| Crystal | Space group | Functional | Result |
|---|---|---|---|
| Zr2Ir3Ga | P63/mmc, No. 194 | DFT (r2SCAN) | avg. Bader vol. (Zr) 13.5 Å³; avg. Bader vol. (Ir) 20.3 Å³; avg. Bader vol. (Ga) 11.7 Å³ |
| La6PtSe5 | C2/m | r2SCAN+rVV10 | La 5d partial density of states at the Fermi level per eV per La atom 0.63; La 4f partial density of states at the Fermi level per eV per La atom 0.083; Pt 5d partial density of states at the Fermi level per eV per Pt atom 0.059; Se 4p partial density of states at the Fermi level per eV per Se atom 0.050 |
| SrNi3(CO3)4 | R32, No. 155 | hybrid DFT (HSE06) | calculated E_g^dir 5.20 eV |
| La2MgCu4Zn3 | P-4m2, No. 115 | DFT (r2SCAN) | unscreened Drude plasma energy 4.50 eV; smallest eigenvalue of the unscreened plasma frequency tensor 3.93 eV; energy of the lowest plasmon mode 11.85 eV; localized surface plasmon resonance quality factor −ε_1/ε_2 at 633 nm 0.95; solar absorptivity of the opaque material 28 %; light transmittance τ_v of a 10 nm layer 35 % |